Computed values

Within DFT (r2SCAN), MnNb2Ru (space group No. 225) is found to have a total magnetic moment per atom of 0.0 μ_B/atom. Within r2SCAN+U, Ba3Cr2NbO9 (space group No. 164) is found to have a total magnetic moment per atom of 0.0 μ_B/atom. Within DFT (r2SCAN), Ag2AlF8Pb (space group No. 2) is found to have a total magnetic moment per atom of 0.1 μ_B/atom. Within DFT (r2SCAN), Co5Al (space group P-62m) is found to have a total magnetic moment per atom of 1.4 μ_B/atom. AgC2O6Pd (space group No. 2) was studied in DFT (r2SCAN), where its total magnetic moment per atom equals 0.0 μ_B/atom. Fe14ZnGa (space group Cmmm) was studied in DFT (r2SCAN), where its total magnetic moment per atom equals 2.3 μ_B/atom. CdNp3O12Rb2 (space group No. 15) was studied in DFT (r2SCAN), where its total magnetic moment per atom equals 0.1 μ_B/atom. AlY (space group No. 63) was studied in DFT (r2SCAN), where its total magnetic moment per atom equals 0.1 μ_B/atom. CaCuO2 (space group Cmcm) was studied in DFT (r2SCAN), where its total magnetic moment per atom equals 0.0 μ_B/atom. Within r2SCAN+U, Ti2O3 (space group C2/m) is found to have a total magnetic moment per atom of 0.0 μ_B/atom. Within r2SCAN+U+rVV10, In2CrTiF8 (space group P-1) is found to have a total magnetic moment per atom of 0.0 μ_B/atom. IrMg2O8Rh (space group No. 65) was studied in DFT (r2SCAN), where its total magnetic moment per atom equals 0.2 μ_B/atom. Within DFT (r2SCAN), Fe5PtTi6 (space group No. 65) is found to have a total magnetic moment per atom of 0.2 μ_B/atom. Within DFT (r2SCAN), AuGeU (space group No. 194) is found to have a total magnetic moment per atom of 0.0 μ_B/atom. Within DFT (r2SCAN), Co2Hf2Zr (space group No. 127) is found to have a total magnetic moment per atom of 0.0 μ_B/atom. ordered Hf0.5Zr0.5Fe (space group No. 123) was studied in DFT (r2SCAN), where its total magnetic moment per atom equals 0.0 μ_B/atom. BMnO3 (space group No. 15) was studied in r2SCAN+U, where its total magnetic moment per atom equals 0.8 μ_B/atom. Within DFT (r2SCAN), LiO8Pu2Sc (space group No. 65) is found to have a total magnetic moment per atom of 0.0 μ_B/atom. MgNiO9P2Ti (space group No. 62) was studied in r2SCAN+U, where its total magnetic moment per atom equals 0.1 μ_B/atom. AgCsMnTe2 (space group No. 67) was studied in r2SCAN+rVV10, where its total magnetic moment per atom equals 0.0 μ_B/atom. Within r2SCAN+U+rVV10, NiBr3 (space group R-3) is found to have a total magnetic moment per atom of 0.2 μ_B/atom. IrTi6Zn (space group No. 200) was studied in DFT (r2SCAN), where its total magnetic moment per atom equals 0.5 μ_B/atom. Within DFT (r2SCAN), Sr6MgPd (space group Amm2) is found to have a total magnetic moment per atom of 0.0 μ_B/atom. Cs3LiPu2Br9 (space group P-3m1) was studied in r2SCAN+U, where its total magnetic moment per atom equals 0.7 μ_B/atom.